Simulation summary

Compound	Space group	Case	Theory	Remark	Result	expt.
rhombohedral BaGa2GeO6	R-3	-	r2SCAN	doubtful	mh* (harmonic average over directions) 1.838 m_e	-
orthorhombic Ti6MnCo	Pmmm	-	BEEF-vdW	-	DOS within ~0.4 eV of EF 1.293 states/eV per atom	-
rhombohedral W4Mo3	R-3m	-	r2SCAN	-	DOS within ~0.2 eV of EF 0.464 states/eV per atom	-
rhombohedral Hg4SSe2Te	R3m	under biaxial strain of +0.75% in the (10-10) plane	r2SCAN	-	lattice parameter a 4.380 Å; lattice parameter c 43.51 Å; mass density 7.655 g/cm3; mean nearest-neighbour distance 2.662 Å; longest Te bond length in the first coordination shell 2.841 Å; out-of-plane strain normal to (10-10) -0.888 %	-
hexagonal CaLa2Zn6	P6/mmm	uniaxially strained by -0.75% along [0001]	PBEsol	-	theoretical electronic band gap 0.00 eV	-
monoclinic Sr2AuBiO6	C2/m	-	HSEsol	-	average electron effective mass 0.60 m_e	-
cubic Si3N4	-	under biaxial strain of +3% in the (111) plane	HSE06+BSE	-	spectral reflectance at 589 nm 15.99 %; 589 nm refractive index 2.332	unstrained Si3N4 (phase not stated): refractive index 2 (at 500 nm)
Ga6AsSb5	Pmm2	-	r2SCAN	-	volume 27.8 Å³ per atom	-
monoclinic Ni4Co2AuIn3	Pm	-	LDA	-	theoretical electronic band gap 0.00 eV	-
monoclinic BiS	C2/m	-	N12	-	DOS within ~0.2 eV of EF 0.176 states/eV per atom; average band velocity magnitude at EF 4.416 10⁵ m/s	-
monoclinic W2Ru4IrPt	C2	C2 ordered phase	HSE06	doubtful: it includes the strain energy of another functional's geometry	energy relative to the Amm2 ordering -3.652 meV/atom	-
orthorhombic Li3CuI4	Amm2	-	HSE06	-	theoretical electronic band gap 3.79 eV	-